formula & system & functional & remark & result \\
\hline
β-Si3N4(0001) with 6.0 NH2 and 6.0 NH per nm² & reaction N-H* + AlMe2(OiPr) → N-AlMe(OiPr)* + CH4 (first ligand exchange), 1.50 nm² cell & r2SCAN+rVV10 & - & length of the newly formed Al-N bond in the product 1.77 Å \\
clean AlN (10$\bar{1}$0) & reaction AlCl3(g) → AlCl2* + Cl* (dissociative adsorption; AlCl2 goes to the N atom and Cl to the Al atom) at two bonded surface atoms (bare Al and bare N), surface cell area 1.23 nm² & r2SCAN+rVV10 & - & length of the newly formed Al-N bond in the product 1.90 Å; length of the newly formed Cl-Al bond in the product 2.33 Å \\
amorphous Al2O3 with 7.2 OH per nm² & reaction OH* + BuNH2 → C4H10N* + H2O (BuNH2 = butylamine), 1.11 nm² cell & r2SCAN+rVV10 & one patch of a glass that a learned potential made; the slab has a lower form & Al–N bond length of the newly formed bond in the product 1.81 Å \\
clean GaN (10$\bar{1}$0) & reaction Al(CH3)3(g) → Al(CH3)2* + CH3* (dissociative adsorption; Al(CH3)2 goes to the N atom and CH3 to the Ga atom) at two bonded surface atoms (bare Ga and bare N), surface cell area 1.32 nm² & r2SCAN+rVV10 & - & length of the newly formed Al-N bond in the product 1.84 Å; length of the newly formed C-Ga bond in the product 1.97 Å \\